Simulation summary

With r2SCAN, we obtain for Ti on Hf's site next to a vacancy of Hf in HfSiO4 [I41/amd] (charge -2) (remark: such values missed their lab check, which had only other elements) an initial-state Hf 4f core-level binding energy shift relative to the pristine crystal for an atom 4.3 Å from the defect center of -1.09 eV.